Simulation summary

Task: estimate the HSE06+BSE result for tetragonal Na2AlBO4 (I-4).
Answer: electron–hole binding energy of the lowest direct excitonic state 1.036 eV and real part of the complex refractive index at 589 nm with excitonic effects 1.651

Task: estimate the DFT (r2SCAN) result for triclinic TaV5Nb (P-1) (P = 20 GPa).
Answer: unit cell dimension a 5.207 Å, lattice parameter b 6.646 Å, lattice constant c 6.712 Å, calculated density 9.335 g/cm³, mean nearest-neighbour (NN) spacing 2.481 Å and distance from vanadium to the closest atom in its first coordination shell 2.420 Å